First-principles data

We ran r2SCAN meta-GGA on V2Ta6LaSr7O24 (R32) and found that its net spin moment is 0.07 μ_B/atom. We ran DFT (PBEsol) on Ti3ScN4 (Pm-3m) and found that its net spin moment is 0.00 μ_B/atom. We ran r2SCAN meta-GGA on BiCaNaN2 (Pmmm) (remark: the magnetic order is undecided) and found that its net spin moment is 0.10 μ_B/atom. When Ir2SrO6 (P-31m) is calculated with r2SCAN meta-GGA (remark: the magnetic order is undecided), the net spin moment is 0.00 μ_B/atom. When BeCdSi2N4 (Pmn21) is calculated with r2SCAN+rVV10, the net spin moment is 0.00 μ_B/atom. When Sc2AsSe (P63/mmc) is calculated with r2SCAN meta-GGA, the net spin moment is 0.00 μ_B/atom. When TlInS2 (R-3m) is calculated with r2SCAN meta-GGA, the net spin moment is 0.00 μ_B/atom. When Cu7S3Cl4 (Cm) is calculated with r2SCAN meta-GGA, the net spin moment is 0.00 μ_B/atom. We ran r2SCAN+U on VMgO2 (P4mm) and found that its net spin moment is 0.00 μ_B/atom. When Si12BC11 (P3m1) is calculated with r2SCAN meta-GGA, the net spin moment is 0.00 μ_B/atom. We ran HSE06+D3 on GaSbTe (R-3m) and found that its net spin moment is 0.00 μ_B/atom. We ran HSE06+D3 on BSF (P63mc) and found that its net spin moment is 0.00 μ_B/atom. When antimony(III) oxyfluoride (SbOF) (P41) is calculated with r2SCAN meta-GGA, the net spin moment is 0.00 μ_B/atom. When Re4O (P-3m1) is calculated with r2SCAN meta-GGA, the net spin moment is 0.00 μ_B/atom. When MnGeO4 (Pmmm) is calculated with r2SCAN meta-GGA, the net spin moment is 0.00 μ_B/atom. When Ga2Ru2FeMn (P-3m1) is calculated with r2SCAN meta-GGA (remark: the magnetic order is undecided), the net spin moment is 0.00 μ_B/atom.